{"formula": "amorphous In-Ga-Zn oxide (In:Ga:Zn = 3:2:1)", "case": "O atom (bonded to 2 In and 1 Ga; 2.62 Å from the defect) at interstitial H (charge -1; as a hydroxyl; nearest metals In at 2.6 Å, In at 2.6 Å, Ga at 2.7 Å, In at 2.7 Å and Ga at 3.0 Å)", "xc": "DFT (r2SCAN)", "remark": "not checked against measurements; a learned potential made the glass; it may ionize in a larger cell; metals trap two of the electrons, and in HSE06 such forms are almost never as stable as charge +1; without the cell's charged background, about 0.2 eV higher per unit of positive charge; with the core hole its sign may differ", "initial-state ΔBE(O 1s) vs. the O mean in the defect-free film [eV]": -0.38, "initial-state oxygen 1s core-electron binding energy minus that of the same atom without the defect [eV]": -0.12}